Calculated properties

## Pb-substituted perovskite SrTiO$_{3}$ (6 Pb on Sr sites per 8 formula units), a single unstressed quasi-random cell
LDA results
remark: not checked against measurements
formation energy relative to 0.25 perovskite SrTiO$_{3}$ + 0.75 perovskite PbTiO$_{3}$: 13.3 meV per formula unit